Computed values

Formula & Space group & Functional & net magnetization [Bohr magnetons per atom] \\
\hline
violet tungsten oxide (W$_{18}$O$_{49}$) & P2/m, #10 & vdW-DF-cx & 0.00 \\
BaYb$_2$CuO$_5$ & Pnma, #62 & PBE+D3 & 0.11 \\
hexagonal lutetium manganite & P6$_3$cm, #185 & r²SCANh & 0.27 \\
pyrite-type NiSe2 & Pa-3 & r²SCAN-L & 0.00 \\